{"compound": "copper", "space_group": "No. 225", "system": "Si solute atom at the (111) surface, unreconstructed, with the B step (close-packed, with a triangular microfacet), on the vicinal (332) surface with terraces 11.7 Å wide, one Si per 7.6 Å of step", "method": "RPBE on rescaled PBEsol geometries", "remark": "not checked against measurements; sensitive to the k-mesh; the binding is too near zero to tell its sign", "step-edge binding energy E_b (most favourable terrace site to most favourable step site, positive for attraction to the step) [eV]": 0.02, "change in step formation energy per unit length when Si moves from a terrace site to a step site [meV/Å]": -3, "log10 of the step-to-terrace site occupancy ratio (most stable site of each, dilute Boltzmann estimate at 25 °C)": 0.3, "log10 of the step-to-terrace site occupancy ratio (most stable site of each, dilute Boltzmann estimate at 200 °C)": 0.2, "log10 of the step-to-terrace site occupancy ratio (most stable site of each, dilute Boltzmann estimate at 400 °C)": 0.1}